Calculated properties

RPBE gives Ir self-diffusion along the coincidence interface of Ir(111) with Ta-terminated WC-type TaN(0001) (16:13 heterointerface supercell, azimuthal angle 13.9°, misfit strain of 2.7% and 2.7% accommodated in TaN) (remark: the same calculation in r2SCAN missed its lab check; an idealized interface) a Q = E_f + E_m along [-101] (E_f = 0 if no defect must form) of 2.80 eV, a Q = E_f + E_m along [1-21] (E_f = 0 if no defect must form) of 2.80 eV and a change in diffusion activation energy from bulk to boundary (direction of lowest activation energy) of -1.27 eV.